According to GGA-PBEsol, Ba$_4$Nb$_{14}$O$_{23}$ (Cmmm) has a dimensionless electron–phonon coupling (EPC) strength λ of 0.33, a relative contribution of the three lowest phonon branches to λ of 5 %, a superconducting T$_c$ of 0.00 K, an anisotropic superconducting transition temperature of 0.21 K, a phonon-enhanced Sommerfeld coefficient of 22 mJ/(K² mol of formula units) and a total DOS at the Fermi level (both spins) of 0.17 per eV per atom. According to r²SCAN, La$_6$As$_2$P$_3$Se (C2/m) has a dimensionless electron–phonon coupling (EPC) strength λ of 0.17, a relative contribution of the three lowest phonon branches to λ of 4 %, a superconducting T$_c$ of 0.00 K, an anisotropic superconducting transition temperature of 0.00 K, a phonon-enhanced Sommerfeld coefficient of 7.0 mJ/(K² mol of formula units) and a total DOS at the Fermi level (both spins) of 0.21 per eV per atom.